Calculations on B on C's site next to F on C's site in 4H-SiC (P63mc) (4H polytype, charge +1, spin 1/2, on the quasi-cubic site of C and the quasi-cubic site of C, about C1 symmetry, nucleus: Si with 3 C at 1.84 to 1.86 Å, with the most spin) with DD-PBE0 on HSE06 geometries (remark: this charge is never the stable one) yield a local spin population from Voronoi analysis of 0.314 electrons.

Calculations on a substitutional Rh dopant (RhSi) in diamond cubic silicon (charge 0, spin 1/2, about C3v symmetry, nucleus: Si with 1 Rh at 2.30 Å and 3 Si at 2.35 to 2.39 Å, 3.9 Å from the atom with the most spin, mean of 3 alike) with r²SCAN on HSE06 geometries (remark: sensitive to the k-mesh) yield a local spin population from Voronoi analysis of 0.039 electrons.

Calculations on the B-P pair (BSi–PSi) in beta-silicon nitride (P6₃/m) (charge +1, spin 1/2, about C1 symmetry, nucleus: P with 4 N at 1.65 to 1.67 Å, part of the defect, 4.1 Å from the atom with the most spin) with r²SCAN on HSE06 geometries yield a local spin population from Voronoi analysis of -0.001 electrons.

With r²SCAN on HSE06 geometries, we obtain for interstitial C in alpha-quartz SiO2 (P3221) (charge +1, spin 1/2, about C1 symmetry, nucleus: Si with 3 O at 1.58 Å and 1 C at 1.97 Å, 2.69 Å from the atom with the most spin) (remark: a lower, rearranged state exists) a local spin population from Voronoi analysis of 0.096 electrons.

Calculations on a Fe interstitial defect (Feᵢ) in corundum (aluminium oxide) (charge 0, spin 1, about S6 symmetry, nucleus: Fe with 2 Al at 2.13 Å and 6 O at 2.13 Å, part of the defect and with the most spin) with r²SCAN on HSE06 geometries yield a local spin population from Voronoi analysis of 1.918 electrons.

Calculations on an oxygen divacancy (VO–VO) in monoclinic hafnium dioxide (charge +1, spin 1/2, on the O site with 4 Hf at a mean 2.20 Å and the O site with 3 Hf at a mean 2.08 Å, about C1 symmetry, nucleus: Hf with 6 O at 2.03 to 2.23 Å, 5.19 Å from the atom with the most spin) with PBEsol on HSE06 geometries yield a local spin population from Voronoi analysis of 0.030 electrons.

With HSE, we obtain for a Cu substitutional on Si (CuSi) in sinoite (disilicon dinitride oxide) (charge +1, spin 2, about C1 symmetry, nucleus: Si with 1 O at 1.61 Å and 3 N at 1.71 to 1.74 Å, 3.19 Å from the atom with the most spin) a local spin population from Voronoi analysis of -0.001 electrons, an atomic s spin population ρ_s (PAW sphere) of -0.004 electrons, a PAW-sphere p spin population of the atom of -0.008 electrons and a d contribution to the site's PAW-sphere spin magnetisation of 0.004 electrons.

Calculations on a H interstitial defect (Hᵢ) in ordered Hf₀.₅Zr₀.₅O₂ (Pc) (polar orthorhombic phase, Hf and Zr in alternate (001) planes, charge 0, spin 1/2, about C1 symmetry, nucleus: Zr with 7 O at 2.03 to 2.29 Å, 3.55 Å from the atom with the most spin) with HSE (remark: this charge is never the stable one) yield a local spin population from Voronoi analysis of 0.008 electrons, an atomic s spin population ρ_s (PAW sphere) of 0.003 electrons and a d contribution to the site's PAW-sphere spin magnetisation of 0.006 electrons.